With DFT-r2SCAN, we obtain for ZnZr2Sn [I4/mmm, No. 139] an E_form of -0.44 eV per atom.
With DFT-PBEsol, we obtain for LaCuSb2 [P4/nmm, No. 129] (remark: without LO-TO splitting) a highest Γ-point phonon frequency of 179 cm^-1.
With DFT-PBEsol, we obtain for In5AlP4As2 [P3m1, No. 156] an elastic-constant Debye temperature T_D of 290.7 K.
With SOGGA, we obtain for K2Li2HfSe4 [C2/m, No. 12] a minimum optical phonon frequency ω_min at the Γ point (imaginary modes negative) of 59.29 cm^-1.
Calculations on Y2Ni2In [Immm] with DFT-PBEsol yield an atomic volume of 19.4 Å^3/atom.
With DFT-HSE06, we obtain for Ti4Cr [I4/m] (-1.5% biaxial strain in the (001) plane) an electronic DOS in a window of about ±0.2 eV centered on the Fermi energy of 0.807 states/eV per atom, an E_strained − E_unstrained of 5.810 meV/atom and a mean in-plane stress (negative in compression) of -3.710 GPa.
Calculations on TiTa2Mo [Fm-3m] with PET-OMat-S (machine-learned potential) yield a minimum optical phonon frequency ω_min at the Γ point (imaginary modes negative) of 107.2 cm^-1.
Calculations on ZrAuAl [P63mc, No. 186] with PET-OMat-S (machine-learned potential) (remark: without LO-TO splitting) yield a highest Γ-point phonon frequency of 300 cm^-1.